First-principles data

| compound | space group | case | method | surface energy per unit area [J/m²] |
|---|---|---|---|---|
| Rh₄RuHf₅(110) | P4/mmm | 4.6 Å slab | r²SCAN | 1.71 |
| Ir₂V(101) | I4₁/amd | 3.7 Å slab | PBEsol | 3.25 |